Simulation summary

Compound, Symmetry, Functional, Result
Cu2Al2TeS3, C2, DFT-r2SCAN, rms vibrational amplitude of copper along a single axis at T = 298 K 0.125 Å; rms vibrational amplitude of aluminum along a single axis at T = 298 K 0.093 Å; rms vibrational amplitude of tellurium along a single axis at T = 298 K 0.091 Å; rms vibrational amplitude of sulfur along a single axis at T = 298 K 0.091 Å
Cs2HPO4·2H2O, P21/c, DFT-r2SCAN, rms vibrational amplitude of cesium along a single axis at T = 298 K 0.161 Å; rms vibrational amplitude of hydrogen along a single axis at T = 298 K 0.191 Å; rms vibrational amplitude of phosphorus along a single axis at T = 298 K 0.128 Å; rms vibrational amplitude of oxygen along a single axis at T = 298 K 0.167 Å
SrV4O9, P4/n, r2SCAN+U, rms vibrational amplitude of strontium along a single axis at T = 298 K 0.088 Å; rms vibrational amplitude of vanadium along a single axis at T = 298 K 0.077 Å; rms vibrational amplitude of oxygen along a single axis at T = 298 K 0.100 Å
SrCu, P63/mmc, r2SCAN+rVV10, rms vibrational amplitude of strontium along a single axis at T = 298 K 0.126 Å; rms vibrational amplitude of copper along a single axis at T = 298 K 0.124 Å
CaB2S4, Cccm, DFT-r2SCAN, rms vibrational amplitude of calcium along a single axis at T = 298 K 0.104 Å; rms vibrational amplitude of boron along a single axis at T = 298 K 0.086 Å; rms vibrational amplitude of sulfur along a single axis at T = 298 K 0.086 Å
SrPt2, Fd-3m, DFT-r2SCAN, rms vibrational amplitude of strontium along a single axis at T = 298 K 0.092 Å; rms vibrational amplitude of platinum along a single axis at T = 298 K 0.081 Å
La2CuSnO6, P21/m, DFT-r2SCAN, rms vibrational amplitude of lanthanum along a single axis at T = 298 K 0.076 Å; rms vibrational amplitude of copper along a single axis at T = 298 K 0.074 Å; rms vibrational amplitude of tin along a single axis at T = 298 K 0.058 Å; rms vibrational amplitude of oxygen along a single axis at T = 298 K 0.087 Å
Ag2InAlSe4, I-4, r2SCAN+rVV10, rms vibrational amplitude of silver along a single axis at T = 298 K 0.199 Å; rms vibrational amplitude of indium along a single axis at T = 298 K 0.131 Å; rms vibrational amplitude of aluminum along a single axis at T = 298 K 0.119 Å; rms vibrational amplitude of selenium along a single axis at T = 298 K 0.138 Å
melilite-type Ba2CoSi2O7, -, r2SCAN+U, rms vibrational amplitude of barium along a single axis at T = 298 K 0.087 Å; rms vibrational amplitude of cobalt along a single axis at T = 298 K 0.082 Å; rms vibrational amplitude of silicon along a single axis at T = 298 K 0.073 Å; rms vibrational amplitude of oxygen along a single axis at T = 298 K 0.097 Å
ZnCr5Se8, F-43m, DFT-r2SCAN, rms vibrational amplitude of zinc along a single axis at T = 298 K 0.108 Å; rms vibrational amplitude of chromium along a single axis at T = 298 K 0.097 Å; rms vibrational amplitude of selenium along a single axis at T = 298 K 0.101 Å
Zn2GeF8, C2/m, DFT-r2SCAN, rms vibrational amplitude of zinc along a single axis at T = 298 K 0.095 Å; rms vibrational amplitude of germanium along a single axis at T = 298 K 0.081 Å; rms vibrational amplitude of fluorine along a single axis at T = 298 K 0.111 Å
Cu2MnAlTe4, I-42m, r2SCAN+rVV10, rms vibrational amplitude of copper along a single axis at T = 298 K 0.136 Å; rms vibrational amplitude of manganese along a single axis at T = 298 K 0.129 Å; rms vibrational amplitude of aluminum along a single axis at T = 298 K 0.122 Å; rms vibrational amplitude of tellurium along a single axis at T = 298 K 0.118 Å
SrBe2N2, I4/mcm, DFT-r2SCAN, rms vibrational amplitude of strontium along a single axis at T = 298 K 0.076 Å; rms vibrational amplitude of beryllium along a single axis at T = 298 K 0.074 Å; rms vibrational amplitude of nitrogen along a single axis at T = 298 K 0.081 Å
K2ZnF4, I4/mmm, DFT-r2SCAN, rms vibrational amplitude of potassium along a single axis at T = 298 K 0.124 Å; rms vibrational amplitude of zinc along a single axis at T = 298 K 0.088 Å; rms vibrational amplitude of fluorine along a single axis at T = 298 K 0.130 Å
Sr3AlP3, Cmce, r2SCAN+rVV10, rms vibrational amplitude of strontium along a single axis at T = 298 K 0.102 Å; rms vibrational amplitude of aluminum along a single axis at T = 298 K 0.090 Å; rms vibrational amplitude of phosphorus along a single axis at T = 298 K 0.098 Å
monoclinic Li2SnO3, C2/c, DFT-r2SCAN, rms vibrational amplitude of lithium along a single axis at T = 298 K 0.155 Å; rms vibrational amplitude of tin along a single axis at T = 298 K 0.067 Å; rms vibrational amplitude of oxygen along a single axis at T = 298 K 0.083 Å
Zn2GeSiN4, I-4, DFT-r2SCAN, rms vibrational amplitude of zinc along a single axis at T = 298 K 0.068 Å; rms vibrational amplitude of germanium along a single axis at T = 298 K 0.053 Å; rms vibrational amplitude of silicon along a single axis at T = 298 K 0.053 Å; rms vibrational amplitude of nitrogen along a single axis at T = 298 K 0.061 Å
ZnVO3, Pnma, r2SCAN+U, rms vibrational amplitude of zinc along a single axis at T = 298 K 0.085 Å; rms vibrational amplitude of vanadium along a single axis at T = 298 K 0.063 Å; rms vibrational amplitude of oxygen along a single axis at T = 298 K 0.075 Å
Hf2Ge, I4/mcm, DFT-r2SCAN, rms vibrational amplitude of hafnium along a single axis at T = 298 K 0.060 Å; rms vibrational amplitude of germanium along a single axis at T = 298 K 0.062 Å
BaCa(CO3)2, P21/m, DFT-r2SCAN, rms vibrational amplitude of barium along a single axis at T = 298 K 0.099 Å; rms vibrational amplitude of calcium along a single axis at T = 298 K 0.087 Å; rms vibrational amplitude of carbon along a single axis at T = 298 K 0.093 Å; rms vibrational amplitude of oxygen along a single axis at T = 298 K 0.121 Å
huntite-type LaFe3(BO3)4, -, r2SCAN+U, rms vibrational amplitude of lanthanum along a single axis at T = 298 K 0.089 Å; rms vibrational amplitude of iron along a single axis at T = 298 K 0.069 Å; rms vibrational amplitude of boron along a single axis at T = 298 K 0.073 Å; rms vibrational amplitude of oxygen along a single axis at T = 298 K 0.090 Å
In2SiO5, Pnnm, DFT-r2SCAN, rms vibrational amplitude of indium along a single axis at T = 298 K 0.073 Å; rms vibrational amplitude of silicon along a single axis at T = 298 K 0.066 Å; rms vibrational amplitude of oxygen along a single axis at T = 298 K 0.088 Å
InRuO4, P21/c, DFT-r2SCAN, rms vibrational amplitude of indium along a single axis at T = 298 K 0.070 Å; rms vibrational amplitude of ruthenium along a single axis at T = 298 K 0.054 Å; rms vibrational amplitude of oxygen along a single axis at T = 298 K 0.078 Å
SrTe2, I4/mcm, r2SCAN+rVV10, rms vibrational amplitude of strontium along a single axis at T = 298 K 0.114 Å; rms vibrational amplitude of tellurium along a single axis at T = 298 K 0.115 Å